Simulation summary

formula, space group, case, method, remark, result
LiAg3Pd2H4, Amm2, "(010) surface, 6.9 Å film", DFT-PBEsol, -, "near-Fermi-level density of states (DOS, window half-width ≈ 0.2 eV) 0.154 states/eV per atom"
CoAgAl2, P4mm, -, DFT-PBE, -, "near-Fermi-level density of states (DOS, window half-width ≈ 0.2 eV) 0.424 states/eV per atom; ⟨v_F⟩ 4.737 10⁵ m/s; spin polarization near E_F -10.46 %; maximum site-projected spin moment 0.797 μ_B"
SrCu2Sb2, P4/nmm, "(100) surface, 9.0 Å film", DFT-r2SCAN, -, "near-Fermi-level density of states (DOS, window half-width ≈ 0.2 eV) 0.419 states/eV per atom"
PtNiSi2, P4mm, -, RPBE, -, "near-Fermi-level density of states (DOS, window half-width ≈ 0.2 eV) 0.252 states/eV per atom; ⟨v_F⟩ 5.747 10⁵ m/s"
RuNiGe2 (100) surface, P21, t_film = 4.8 Å, DFT-PBEsol, -, "near-Fermi-level density of states (DOS, window half-width ≈ 0.2 eV) 0.450 states/eV per atom"
PtNiSi, F-43m, -, DFT (LDA), -, "near-Fermi-level density of states (DOS, window half-width ≈ 0.2 eV) 0.513 states/eV per atom; ⟨v_F⟩ 5.721 10⁵ m/s"
Hf2RuNi (110) surface, P4/mmm, t_film = 8.9 Å, WC, -, "near-Fermi-level density of states (DOS, window half-width ≈ 0.2 eV) 0.805 states/eV per atom"
MoTiC2 (11-20) surface, P-6m2, t_film = 5.4 Å, DFT-r2SCAN, "doubtful: the cells may differ in a second way, such as a distortion that only some of them made, so their differences needn't come from the stated change", "near-Fermi-level density of states (DOS, window half-width ≈ 0.2 eV) 0.473 states/eV per atom"
palladium (Pd), -, "(111) film, about 13 Å thick, with platinum in place of the outermost palladium", DFT-PBE, -, "near-Fermi-level density of states (DOS, window half-width ≈ 0.2 eV) 2.144 states/eV per atom"
ordered Zr0.5Ti0.5C (010) surface, Pmmn, t_film = 4.5 Å, DFT-r2SCAN, doubtful, "near-Fermi-level density of states (DOS, window half-width ≈ 0.2 eV) 0.117 states/eV per atom"
Mo, Im-3m, "(001) surface, 11.0 Å film", WC, -, "near-Fermi-level density of states (DOS, window half-width ≈ 0.2 eV) 0.963 states/eV per atom"
AuCd (11-20) surface, R-3m, t_film = 10.5 Å, DFT (LDA), -, "near-Fermi-level density of states (DOS, window half-width ≈ 0.2 eV) 0.416 states/eV per atom"
2H-NbS2, P63/mmc, "sheet, 3 layers", optB88-vdW, -, "near-Fermi-level density of states (DOS, window half-width ≈ 0.2 eV) 0.912 states/eV per atom"
AgCuAl3 (11-20) surface, P3m1, t_film = 6.3 Å, DFT-PBEsol, -, "near-Fermi-level density of states (DOS, window half-width ≈ 0.2 eV) 0.277 states/eV per atom"
Fe, -, "(111) film, about 7 Å thick", LDA (VWN), -, "near-Fermi-level density of states (DOS, window half-width ≈ 0.2 eV) 1.361 states/eV per atom; spin polarization near E_F 13.00 %; maximum site-projected spin moment 2.583 μ_B"
Ni2Cu (100) surface, I4/mmm, t_film = 3.7 Å, DFT-PBEsol, doubtful, "near-Fermi-level density of states (DOS, window half-width ≈ 0.2 eV) 1.258 states/eV per atom"